crystal	space group	system	method	remark	result	measured
BaGa2As2	P2_1/c	(010) face, slab thickness = 19.7 Å	HSE06@PBE	-	CBM depth below vacuum 2.41 eV	-
ZrTi2N3	Immm	(010) face, slab thickness = 6.6 Å	DFT (PBE)	-	mean NN distance 2.106 Å; geometric slab thickness excluding atomic radii 4.530 Å; shortest interatomic contact 2.025 Å	-
FeNiB2	Amm2	(010) face, slab thickness = 5.6 Å	BLYP	doubtful: it includes the strain energy of another functional's geometry	surface energy γ 2.18 J m⁻²	-
InGa3Se4	P3m1	neutral Se interstitial, 32-atom cell, from the pure elements	PET-OMat-S+D3(BJ) (machine-learned potential)	-	defect formation enthalpy ΔHf 0.49 eV	-
Ge2SeTe	Cm	-	SevenNet-l3i5 (machine-learned potential)	-	formation enthalpy -0.16 eV atom⁻¹	-
AlB3N2P2	Cm	-	PBE+D3	doubtful: it includes the strain energy of another functional's geometry	formation enthalpy -0.53 eV atom⁻¹	-
In2Ga3AlP6	C2	-	DFT (PBE)	-	volume 22.6 Å3/atom	-
Cd2SeTe	R3m	S substituting for Se, 1 in 7	DFT (PBE)	-	lattice constant a 4.521 Å; c-axis lattice parameter 22.14 Å; ⟨dNN⟩ (dopant site, 4-fold coordination) 2.625 Å; change in average atomic volume -0.923 %	-
Pb2Sn2TeSe3	I4/mmm	-	DFT (PBEsol)	-	crystal density 7.323 g/cm^3; mean NN distance 3.020 Å; lattice constant a 6.141 Å; c-axis lattice parameter 12.22 Å; average distance between Te and its 6 nearest neighbours 3.099 Å; average distance between Se and its 6 nearest neighbours 3.055 Å	-
β-Sn3N4	P63/m	-	HSE06+D3(BJ)-ATM	-	calculated E_gap 1.38 eV	Sn3N4 (γ, spinel, Fd-3m): band gap 1.6 eV (direct, approximate)
ZrGeTe	P4/nmm	(100) surface, 15.5 Å film	SevenNet-0 (machine-learned potential)	-	surface energy γ 1.01 J m⁻²	-
Ta5Si3	Fmmm	neutral tantalum vacancy (4-fold site), 32-atom host supercell, Si-rich regime	MACE-MPA-0 (machine-learned potential)	-	defect formation enthalpy ΔHf 1.35 eV	-